Computed values

## triclinic BaO<sub>8</sub>P<sub>2</sub>V (No. 2)
r2SCAN+U results
second-order elastic constant C<sub>24</sub>: -6.6 GPa
second-order elastic constant C<sub>25</sub>: -17.9 GPa
second-order elastic constant C<sub>26</sub>: 14.8 GPa
second-order elastic constant C<sub>34</sub>: -17.3 GPa
second-order elastic constant C<sub>35</sub>: -7.2 GPa
second-order elastic constant C<sub>36</sub>: 5.7 GPa

## La3ScMg4 (P4/mmm)
DFT (r2SCAN) results
second-order elastic constant C<sub>11</sub>: 42.3 GPa
second-order elastic constant C<sub>12</sub>: 30.8 GPa
second-order elastic constant C<sub>13</sub>: 30.9 GPa
second-order elastic constant C<sub>33</sub>: 46.4 GPa
second-order elastic constant C<sub>44</sub>: 34.9 GPa
second-order elastic constant C<sub>66</sub>: 43.5 GPa

## LiHo3Ge2O8F2 (C2/c)
DFT (r2SCAN) results
second-order elastic constant C<sub>11</sub>: 191 GPa
second-order elastic constant C<sub>12</sub>: 72.3 GPa
second-order elastic constant C<sub>13</sub>: 65.0 GPa
second-order elastic constant C<sub>22</sub>: 208 GPa
second-order elastic constant C<sub>23</sub>: 66.6 GPa
second-order elastic constant C<sub>33</sub>: 188 GPa

## PrGa2 (P6/mmm)
DFT (r2SCAN) results
second-order elastic constant C<sub>11</sub>: 179 GPa
second-order elastic constant C<sub>12</sub>: 44.3 GPa
second-order elastic constant C<sub>13</sub>: 34.5 GPa
second-order elastic constant C<sub>33</sub>: 119 GPa
second-order elastic constant C<sub>44</sub>: 60.1 GPa

## orthorhombic Pd<sub>4</sub>Pt<sub>3</sub>Ti (No. 71)
DFT (r2SCAN) results
second-order elastic constant C<sub>11</sub>: 288 GPa
second-order elastic constant C<sub>12</sub>: 178 GPa
second-order elastic constant C<sub>13</sub>: 181 GPa
second-order elastic constant C<sub>22</sub>: 289 GPa
second-order elastic constant C<sub>23</sub>: 176 GPa
second-order elastic constant C<sub>33</sub>: 287 GPa

## orthorhombic La<sub>2</sub>NiPdSi<sub>4</sub> (No. 38)
DFT (r2SCAN) results
second-order elastic constant C<sub>11</sub>: 195 GPa
second-order elastic constant C<sub>12</sub>: 64.7 GPa
second-order elastic constant C<sub>13</sub>: 85.3 GPa
second-order elastic constant C<sub>22</sub>: 171 GPa
second-order elastic constant C<sub>23</sub>: 82.6 GPa
second-order elastic constant C<sub>33</sub>: 187 GPa

## orthorhombic AgCu<sub>3</sub> (No. 47)
DFT (r2SCAN) results
second-order elastic constant C<sub>11</sub>: 209 GPa
second-order elastic constant C<sub>12</sub>: 131 GPa
second-order elastic constant C<sub>13</sub>: 96.0 GPa
second-order elastic constant C<sub>22</sub>: 152 GPa
second-order elastic constant C<sub>23</sub>: 138 GPa
second-order elastic constant C<sub>33</sub>: 177 GPa

## C8H7O2RbTe (P21/c)
r2SCAN+rVV10 results
second-order elastic constant C<sub>44</sub>: 7.9 GPa
second-order elastic constant C<sub>55</sub>: 7.0 GPa
second-order elastic constant C<sub>66</sub>: 7.3 GPa
second-order elastic constant C<sub>15</sub>: -3.3 GPa
second-order elastic constant C<sub>25</sub>: 1.6 GPa
second-order elastic constant C<sub>35</sub>: -3.6 GPa